Compound; Case; Method; Remark; Forward barrier from the adsorbed state [eV]; Transition-state energy relative to the separated reactants [eV]; Backward activation energy Ea,b (adsorbed products as reference) [eV]
clean α-quartz SiO₂(0001) with siloxane-bridge termination; "etch step (*O)3SiF + HF(g) + H2O(g) → (*O)2SiF2 + *OH + H2O(g) (HF breaking the Si-O back bond, with H2O as the proton's relay; once the site has reacted with 1 HF), in-plane cell area of 1.44 nm²"; HSE06-D3(BJ)//r²SCAN+rVV10 with a CCSD(T) cluster correction; r2SCAN+rVV10 missed its lab check on barriers; 0.70; -0.01; 0.15